DFT results

Within DFT-PBEsol, Bi$_3$Ca (Pm-3m) is found to have a V/N of 29.7 Å³/atom.